DFT results

Compound & Space group & System & Theory & Remark & Result \\
\hline
AgCrTe2 & R-3m & (11-20) surface, 3.9 Å film & r²SCAN+rVV10 & doubtful & DOS within ~0.2 eV of E$_{F}$ 0.327 states/eV per atom \\
CsKSr$_{2}$STe$_{2}$ & Cm, No. 8 & - & r2SCAN & doubtful: the cell and its end members may not have kept one structure & ΔE$_{mix}$ vs. C2/m Cs$_{2}$Sr$_{2}$STe$_{2}$ and C2/m K$_{2}$Sr$_{2}$STe$_{2}$ 12.08 meV/atom \\
Fe$_{3}$CoPt$_{4}$ & P4/mmm, No. 123 & (110) face, 9.5 Å thin film & r2SCAN & - & E$_{surf}$ 2.3 J/m² \\
Ti$_{4}$N$_{5}$ & I4/m, No. 87 & - & optB88-vdW & doubtful: it includes the strain energy of another functional's geometry & heat of formation -2.0 eV per atom \\
ZnAl$_{2}$O$_{4}$ spinel & Fd$\bar{3}$m, No. 227 & substitutional Sb on the Al site, on 1 of 16 sublattice sites & HSE06 & - & lattice parameter a 8.161 angstrom; ⟨d$_{NN}$⟩ (dopant site, 6-fold coordination) 2.217 angstrom; change in average atomic volume 2.991 % \\
Mg$_{2}$La$_{8}$In & C2/m, No. 12 & (001) face, 15.2 Å thin film & LDA & - & DOS within ~0.2 eV of E$_{F}$ 1.161 states/eV per atom \\
HgZnS2 & Pna21 & Cl substituting for S (site 1 of 2), 1 in 16 & r2SCAN & - & lattice parameter a 6.908 angstrom; cell length b 8.062 angstrom; unit cell dimension c 6.611 angstrom; ⟨d$_{NN}$⟩ (dopant site, 4-fold coordination) 2.750 angstrom; change in average atomic volume 2.207 % \\
Ca$_{5}$ZnIn$_{4}$ & P4/mmm, No. 123 & (110) face, 5.3 Å thin film & r2SCAN & doubtful: the cells may differ in a second way, such as a distortion that only some of them made, so their differences needn't come from the stated change & WF 3.0 eV \\
BaMg$_{2}$Au$_{2}$ & I4/mmm, No. 139 & substitutional Li on the Au site, on 1 of 10 sublattice sites & r²SCAN+rVV10 & - & DOS within ~0.4 eV of E$_{F}$ 0.495 states/eV per atom \\
TiW$_{5}$AlCu & Pmm2, No. 25 & - & BEEF-vdW & doubtful: it includes the strain energy of another functional's geometry & ΔE$_{mix}$ vs. P$\bar{4}$m2 TiW$_{5}$Al$_{2}$ and P$\bar{4}$m2 TiW$_{5}$Cu$_{2}$ 17.04 meV/atom \\
CaGaAl$_{2}$ & Pnma, No. 62 & (001) face, 16.9 Å thin film & HSE06 & - & WF 3.7 eV \\
GeSi$_{2}$C$_{3}$ & Cm, No. 8 & substitutional B on the Si site (3-fold site), on 1 of 12 sublattice sites & r2SCAN & - & substitution energy 1.2 eV \\
NbW$_{3}$Se$_{6}$Te$_{2}$ & Pm, No. 6 & substitutional Ta on the W site (site 1 of 3), on 1 of 6 sublattice sites & optB88-vdW & doubtful: it includes the strain energy of another functional's geometry & substitution energy -1.0 eV \\
GdRu4Sn6 & I-42m & - & HISS & - & DOS within ~0.4 eV of E$_{F}$ 0.271 states/eV per atom; spin polarization near E$_{F}$ 37.83 %; largest local magnetic moment (spin contribution) 7.135 μ_B \\
Pt$_{2}$S$_{3}$Se & - & substitutional Rh on the Pt site (site 3 of 3) in a sheet, on 1 of 12 sublattice sites & HSE06 & - & computed largest gap near E$_{F}$ 2.223 eV; computed energy gap between occupied and unoccupied states 0.000 eV \\
Pt$_{8}$Pd & - & (110)-oriented film, parent-cubic {100} orientation, with a thickness of about 12 Å & MS1 & - & DOS within ~0.2 eV of E$_{F}$ 1.736 states/eV per atom \\